Computed values

According to r2SCAN, the (100) surface of LaCuMgSe3 (P21/m) (ending in Se over Mg) has a mean tensile surface stress (τ_11 + τ_22)/2 of 0.1 N/m.
According to PBE0, a vacancy on the N sublattice next to substitutional Sc on the Al site (VN–ScAl) in wurtzite AlN (P6₃mc, No. 186) has a binding energy of the complex ((Sc(Al)-V(N))••• from Sc(Al)× + V(N)•••, energy cost of separating the pair) of 0.24 eV, a binding energy of the complex ((Sc(Al)-V(N))•• from Sc(Al)× + V(N)••, energy cost of separating the pair) of 0.50 eV, a binding energy of the complex ((Sc(Al)-V(N))• from Sc(Al)× + V(N)•, energy cost of separating the pair) of 0.42 eV, a binding energy of the complex ((Sc(Al)-V(N))× from Sc(Al)× + V(N)×, energy cost of separating the pair) of 1.04 eV, a binding energy of the complex ((Sc(Al)-V(N))′ from Sc(Al)× + V(N)′, energy cost of separating the pair) of 1.59 eV and a binding energy of the complex ((Sc(Al)-V(N))′′ from Sc(Al)× + V(N)′′, energy cost of separating the pair) of 1.85 eV.
At the HSE06 level, the (011) face of inverse spinel MgFe₂O₄ (Imma, No. 74) (half a layer of Mg termination above Fe, from the bulk band edges) shows an ionisation energy of 4.91 eV.
At the r2SCAN level, monoclinic Hf₂Ta₂C₃ (C2/m, No. 12) shows a heat of formation of -0.88 eV/atom.